Calculated properties

reaction Rh(CH3C(O)CHC(CH2)O)(acac)2* → Rh(acac)2* + CH3C(O)CHC(CH2)O* on Rh(211), acac: acetylacetonate | r2SCAN+rVV10//rev-vdW-DF2 (remark: the same calculation in rev-vdW-DF2 missed its lab check; the slab's lower magnetic state isn't used) | activation energy from the adsorbed reactant: 1.09 eV